First-principles data

According to HSE06 on r2SCAN geometries, interstitial W in amorphous GeS2 (total charge +3, E_F halfway between the band edges, sample mean over cells with the metal at each cell's lowest-energy site) (remark: not checked against measurements; a learned potential made the glass; charge or spin leaves the guest in some cells; the guest binds to a flaw of the glass in some cells) has an E_sol vs. isolated W atom of -4.76 eV. At the DFT (r2SCAN) level, substitutional Ti on the Si site with added H near the Si4O5N2/Si(001) interface (Si side of interface 1, d = 3.1 Å) (remark: one site in one model; not checked against measurements) shows an ε(0/-1) − E_VBM, Si of 0.64 eV. According to HSE06 on r2SCAN+rVV10 geometries, polar orthorhombic (Pca21) Hf0.5Zr0.5O2 with Ba on 3.12% of the cation sites and compensating vacancies on 1.56% of the O sites (clamped to the polar phase's (001) plane at +1% biaxial strain, in its own lowest orientation, one quasi-random Zr16Hf15BaO63 cell) (remark: not checked against measurements) has a highest occupied level relative to that of the polar Pca2_1 film, aligned at the anions of -0.02 eV and a CBM position referenced to the CBM of the polar Pca21 film, using anion alignment of 0.06 eV. At the r2SCAN on r2SCAN+rVV10 geometries level, a surface Hf atom (bonded to 4 O and 4 F; 2.4 Å below the adsorbate-free surface's top heavy atom) beside reacted AlHMe2 (split into CH3Al (on F) and CH4 (with no bond to the surface)) on fluorinated (-111) face of monoclinic-phase HfO2 carrying 18.3 fluorine atoms per square nanometer (adsorbate coverage of 0.76 per nm²) (remark: the surface is metastable, as it has a lower form; other products may be lower) shows a ground-state partial charge on Hf from Bader analysis of 2.27 e. At the ωB97M-V/C-PCM//B3LYP-D4 level, the aqueous cleavage of the Ti-N bond of TiF3-NH2 (a cluster model of the oxidised surface of a nitride of Ti) by F⁻ (3 further explicit waters, etchant at 1 mol/L, a path on which the metal first binds the new group) (remark: this method missed its lab check; the metal has fewer neighbors than in many solids, so may react far more easily than its film; the metal may hold too few waters; ωB97M-V's barriers on metals are below measured ones) shows a Gibbs free energy barrier at 25 °C (largest rise from the reactants or any preceding minimum) of 43.0 kJ mol⁻¹ and a log10 of the Eyring rate constant per bond (s⁻¹) at 25 °C and 1 M etchant of 5.3. According to optB88-vdW//rev-vdW-DF2, Si2Cl6 adsorbed on Ni/Si-terminated NiSi(111) precovered with 7.8 Ni per nm² (1.16 nm² cell) (remark: the same calculation in rev-vdW-DF2 missed its lab check on clean surfaces; an adsorbed state may be short-lived) has an energy of adsorption (negative = exothermic) of -1.21 eV. According to rev-vdW-DF2, NH2 adsorbed on bare TiC(100) (coverage 0.82 per nm², intact) has a shortest bond length between an N atom of the adsorbate and an Ti atom of the surface of 2.17 Å. At the DD-r2SCAN level, C on O's site next to interstitial H in HfZrO4 (space group Pc) (on the O site with 2 Hf + 2 Zr neighbours at a mean 2.19 Å, net spin 1 μB at charge -2 and 0 μB at charge -3, in a metastable form at charge -2) (remark: one charge is never the lowest (negative U); the host also self-traps holes; such barriers missed their lab check, and real ones can be far lower) shows a Marcus hole-capture barrier, q = -3 of 1.44 eV. At the r2SCAN on r2SCAN+rVV10 geometries level, one NH3 molecule in amorphous GeSe2 (remark: not checked against measurements; a learned potential made the glass; in some cells counted from a lower form of the glass) shows a solution energy at the most stable site (relative to the free gas, negative if bound, median of 5 cells) of -0.45 eV. According to DLPNO-CCSD(T)/CBS//B3LYP-D4 plus ωB97M-V/SMD solvation, the aqueous cleavage of the Si-Si bond of SiH3-SiH3 (a cluster model of silicon) by water (1 further explicit water, in pure water, direct path with no adduct) (remark: this method missed its lab check; the change with temperature is unreliable) has a per-bond log10 TST rate (rate in s⁻¹) in water alone at T = 80 °C of -12.9 and a per-bond log10 TST rate (rate in s⁻¹) in water alone at T = 160 °C of -9.2. At the RPBE//r2SCAN+rVV10 level, the etch step (*O)2SiF2 + HCl(g) → (*O)SiClF2 + *OH (HCl breaking the Si-O back bond; once the site has reacted with 1 HF) on α-quartz SiO2(10-10) with 7.6 vicinal silanols per nm² (1.31 nm² cell) (remark: r2SCAN+rVV10 missed its lab check on barriers) shows a ΔE‡ relative to the adsorbed reactants of 1.72 eV, a ΔE_TS vs. isolated reactants of 1.59 eV and a reverse barrier of 0.96 eV. According to RPBE//rev-vdW-DF2, the reaction Rh(EtCp)(cod)* → Rh(cod)* + (EtCp)* on Rh(211) precovered with 11.2 H per nm² (1.78 nm² cell, cod: 1,5-cyclooctadiene) has a transition-state energy referenced to the vapor-phase reactant of 1.14 eV. According to r2SCAN+rVV10, the reaction Si-O + H2S → Si-SH + H-O of one molecule with one Si-O bond in amorphous SiOCN with 11% H (modelled as Si40O40N18C10H14) (at one 1.62 Å bond picked as typical, with the attacked Si bonded to 3 O and 1 N, and the leaving O to 2 Si at an angle of 120° to the bond) (remark: the glass is a bond-switching model; the attacked bond doesn't fully break) has a zero-point correction to E_TS, with the free gas and the empty glass as reference of 0.10 eV and a change in zero-point energy on reaction (from the free molecule and the empty glass) of 0.15 eV. At the hybrid DFT (HSE06) level, the N(C)–Mg(C) pair in cubic diamond (C) (charge 0, spin 1/2, about Cs symmetry, nucleus: N with 3 C at 1.48 Å and 1 Mg at 1.80 Å, part of the defect, 3.04 Å from the atom with the most spin) shows an isotropic part of the nitrogen-14 hyperfine tensor of -1.56 MHz, a ¹⁴N dipolar HFCC A_dip (A∥ = A_iso + 2A_dip) of 0.16 MHz, a ¹⁴N nuclear quadrupole coupling constant of -7.11 MHz, a η_EFG of 0.01 and a Voronoi spin population of the atom of 0.000 electrons. At the r2SCAN+rVV10 + harmonic transition-state theory on rescaled r2SCAN geometries and vibrations level, O(i) diffusion in C2SiTi3 (space group #194) (O on the C site with that C atom displaced, slowest direction, along [001]) (remark: not checked against measurements; the lowest interstitial has a host atom off its site, which may take a high barrier to reach; most of the impurity would be trapped at vacancies, so a measured diffusivity would be lower; reaching this path from the most stable site may cost more) shows a log₁₀ D (D in m²/s) at 100 °C of -77.0, a log₁₀ D (D in m²/s) at 400 °C of -45.2, a log₁₀ D (D in m²/s) at 800 °C of -30.5, a diffusion activation energy Q (from the slope of the Arrhenius plot at 400 °C) of 5.27 eV and a log₁₀[D₀/(m² s⁻¹)] at 400 °C of -5.7. At the rev-vdW-DF2 level, (CH3)3CNH2 adsorbed on Ru(0001) already carrying 5.9 Cl adatoms per square nanometre (slab cell with a surface area of 1.02 nm²) shows a closest N(ads)–Ru(surf) contact of 2.29 Å, a max. C-C bond length (adsorbate) of 1.54 Å and an adsorbate C–N bond length of 1.52 Å.